r²SCAN gives triclinic Mn-Pt-Fe compound MnPtFe10 (P1) (remark: doubtful: it includes the strain energy of another functional's geometry) a mixing enthalpy with respect to Cm MnFe5 and Cm PtFe5 of 138.0 meV per atom.